{"formula": "ordered Al0.4Ga0.6P (100) surface", "sg": "I-4m2, tetragonal", "case": "film thickness 7.8 Å", "xc": "DFT (PBE)", "surface energy σ [J m-2]": 0.80}
{"formula": "Ca2Si (111) surface", "sg": "Fm-3m, cubic", "case": "film thickness 4.1 Å", "xc": "r2SCAN+D3(BJ)", "remark": "doubtful: it includes the strain energy of another functional's geometry", "surface energy σ [J m-2]": 0.62}
{"formula": "AlTlSSe (11-20) surface", "sg": "R3m, rhombohedral", "case": "film thickness 7.3 Å", "xc": "DFT (PBEsol)", "surface energy σ [J m-2]": 0.22}
{"formula": "ferroelectric NbLiO3 (11-20) surface", "sg": "R3c, rhombohedral", "case": "film thickness 5.1 Å", "xc": "DFT (PBEsol)", "surface energy σ [J m-2]": 0.95}
{"formula": "B1 ZrN (001) surface", "case": "film thickness 11.5 Å", "xc": "DFT (LDA)", "remark": "doubtful: it includes the strain energy of another functional's geometry", "surface energy σ [J m-2]": 1.80}
{"formula": "NiPtFe (11-20) surface", "sg": "P3m1, trigonal", "case": "film thickness 5.3 Å", "xc": "SevenNet-0 (machine-learned potential)", "surface energy σ [J m-2]": 1.71}
{"formula": "rock-salt HfN (001) surface", "sg": "Fm-3m, cubic", "case": "film thickness 13.5 Å", "xc": "LDA (VWN)", "remark": "doubtful: it includes the strain energy of another functional's geometry", "surface energy σ [J m-2]": 1.86}
{"formula": "ordered AlP0.8As0.2 (100) surface", "sg": "I-4, tetragonal", "case": "film thickness 4.4 Å", "xc": "DFT (LDA)", "remark": "doubtful: it includes the strain energy of another functional's geometry", "surface energy σ [J m-2]": 1.33}
{"formula": "CrSn2", "sg": "P6422", "case": "(0001) surface, 9.9 Å film", "xc": "DFT (PBEsol)", "surface energy σ [J m-2]": 0.58}
{"formula": "periclase (MgO)", "case": "(110) facet, film thickness 8.8 Å", "experiment": "MgO (Fm-3m): mean surface energy = 1 J/m² (298 K, in vacuum or inert gas)", "xc": "DFT (PBEsol)", "remark": "doubtful: it includes the strain energy of another functional's geometry", "surface energy σ [J m-2]": 2.34}
{"formula": "B2 AlPd (110) surface", "sg": "Pm-3m, cubic", "case": "film thickness 12.9 Å", "xc": "optB88-vdW", "remark": "doubtful: it includes the strain energy of another functional's geometry", "surface energy σ [J m-2]": 1.31}
{"formula": "Cu3KS2 (100) surface", "sg": "C2/m, monoclinic", "case": "film thickness 13.2 Å", "xc": "PET-OMAD-S (machine-learned potential)", "surface energy σ [J m-2]": 0.43}
{"formula": "FeB-type HfSi (100) surface", "case": "film thickness 13.7 Å", "xc": "DFT (PBEsol)", "surface energy σ [J m-2]": 2.70}
{"formula": "thortveitite-type In2Ge2O7 (110) surface", "case": "film thickness 10.6 Å", "xc": "DFT (LDA)", "remark": "doubtful: it includes the strain energy of another functional's geometry", "surface energy σ [J m-2]": 1.22}
{"formula": "rutile VO2 (100) surface", "case": "film thickness 6.9 Å", "xc": "DFT (PBEsol)", "remark": "doubtful", "surface energy σ [J m-2]": 0.79}
{"formula": "CoNiSi4", "sg": "P4/mmm", "case": "(101) surface, 12.3 Å film", "xc": "DFT (LDA)", "remark": "doubtful: it includes the strain energy of another functional's geometry", "surface energy σ [J m-2]": 1.65}
{"formula": "Sn4Ni3 (001) surface", "sg": "C2/m, monoclinic", "case": "film thickness 5.1 Å", "xc": "DFT (LDA)", "remark": "doubtful: it includes the strain energy of another functional's geometry", "surface energy σ [J m-2]": 1.07}
{"formula": "Al2CTe", "sg": "R3m", "case": "(11-20) surface, 9.0 Å film", "xc": "DFT (PBEsol)", "surface energy σ [J m-2]": 0.54}
{"formula": "RuTiO4 (100) surface", "sg": "P-421m, tetragonal", "case": "film thickness 7.0 Å", "xc": "DFT (PBE)", "surface energy σ [J m-2]": 1.11}
{"formula": "AlMnY (100) surface", "sg": "P4/nmm, tetragonal", "case": "film thickness 6.3 Å", "xc": "DFT (r2SCAN)", "remark": "doubtful: it includes the strain energy of another functional's geometry", "surface energy σ [J m-2]": 1.44}
{"formula": "Ta5MoC6", "sg": "C2/m", "case": "(100) surface, 4.7 Å film", "xc": "DFT (r2SCAN)", "remark": "doubtful: it includes the strain energy of another functional's geometry", "surface energy σ [J m-2]": 3.52}
{"formula": "tetragonal GaAgS2 (110) surface", "case": "film thickness 6.1 Å", "xc": "PBE+D3(BJ)", "remark": "doubtful: it includes the strain energy of another functional's geometry", "surface energy σ [J m-2]": 0.57}
{"formula": "alpha-MoSi2 (001) surface", "case": "film thickness 3.9 Å", "xc": "PET-OMAD-S (machine-learned potential)", "surface energy σ [J m-2]": 2.41}
{"formula": "CaN2 (100) surface", "sg": "I4/mmm, tetragonal", "case": "film thickness 7.2 Å", "xc": "PBE+D3", "surface energy σ [J m-2]": 0.82}
{"formula": "ordered Ga0.5Al0.5As0.5Sb0.5 (11-20) surface", "sg": "R3m, rhombohedral", "case": "film thickness 10.5 Å", "xc": "PBEsol+D3(BJ)", "remark": "doubtful: it includes the strain energy of another functional's geometry", "surface energy σ [J m-2]": 0.85}
{"formula": "wurtzite AlN (11-20) surface", "case": "film thickness 6.3 Å", "xc": "DFT (PBE)", "surface energy σ [J m-2]": 2.20}
{"formula": "GaLuO3 (001) surface", "sg": "C2/m, monoclinic", "case": "film thickness 11.9 Å", "xc": "MACE-MPA-0 (machine-learned potential)", "surface energy σ [J m-2]": 1.50}
{"formula": "Al6NbTi (010) surface", "sg": "C2/m, monoclinic", "case": "film thickness 7.7 Å", "xc": "DFT (r2SCAN)", "remark": "doubtful: it includes the strain energy of another functional's geometry", "surface energy σ [J m-2]": 2.07}
{"formula": "Cd3SeTe2", "sg": "I-4m2", "case": "(100) surface, 6.7 Å film", "xc": "PBE+D3(BJ)", "remark": "doubtful: it includes the strain energy of another functional's geometry", "surface energy σ [J m-2]": 0.42}
{"formula": "VTaO5 (010) surface", "sg": "P21/m, monoclinic", "case": "film thickness 9.3 Å", "xc": "rSCAN", "remark": "doubtful: it includes the strain energy of another functional's geometry", "surface energy σ [J m-2]": 0.78}
{"formula": "GeSe2 (110) surface", "sg": "I-42d, tetragonal", "case": "film thickness 6.4 Å", "xc": "DFT (LDA)", "remark": "doubtful: it includes the strain energy of another functional's geometry", "surface energy σ [J m-2]": 0.56}
{"formula": "rutile TiO2 (110) surface", "sg": "P42/mnm, tetragonal", "case": "film thickness 12.9 Å", "experiment": "TiO2 (rutile, P42/mnm): mean surface energy = 2.2 J/m² (anhydrous surface)", "xc": "RPBE", "remark": "doubtful: it includes the strain energy of another functional's geometry", "surface energy σ [J m-2]": 0.04}